DFT results

We ran r2SCAN on r2SCAN+rVV10 geometries on a surface Ni atom (bonded to 6 Al and 4 Ni, and to Cl of the adsorbate; 0.2 Å below the adsorbate-free surface's top heavy atom; one of 2 alike) beside reacted SiCl4 (split into Cl3Si (on Al and Ni) and Cl (on Al and Ni)) on bare NiAl(110) (coverage 1.08 per nm²) (remark: other products may be lower) and found that its Bader effective charge of nickel in the ground state is -1.40 e and its Bader charge on core-ionised Ni, counting the hole's positive charge is -0.62 e.